Computed values

- α-cristobalite SiO2(101) with 4.9 Q³ silanols/nm², surface O atom (bonded to H and Si, and to Y of the adsorbate; 0.1 Å above the adsorbate-free surface's top heavy atom) beside intact adsorbed Y(MeCp)3, coverage 0.61 per nm²: r²SCAN ΔSCF on r²SCAN+rVV10 geometries (remark: its lab check passed, but had no case like this) core-level O 1s binding energy (from the vacuum level of the adsorbate-free surface, calibrated to one measured line) 538.65 eV, core-level O 1s binding-energy shift (relative to the substrate's own line) 0.67 eV, initial-state part of the O 1s shift (relative to the substrate's own line) 0.69 eV, final-state (screening) part of the O 1s shift (relative to the substrate's own line) -0.02 eV
- bare monoclinic HfO2(-111), reaction Hf* + Htfac(g) → Hf(tfac)* + H* (on O) (tfac = trifluoroacetylacetonate) at a top Hf atom (originally bonded to 6 O), 1.31 nm² cell: HSE06-D3(BJ)//r²SCAN+rVV10 (remark: not checked against measurements) reaction energy of the ligand's uptake -2.91 eV